Computed values

Calculations on gaseous Li(iPr-fmd) (iPr-fmd: N,N'-diisopropylformamidinato) with PBE0-D3(BJ) yield a Li-N distance (centre to ligand) of 1.886 Å, an intrinsic atomic orbital charge on the central Li of 0.82 e and a Bader charge on the central Li of 0.91 e.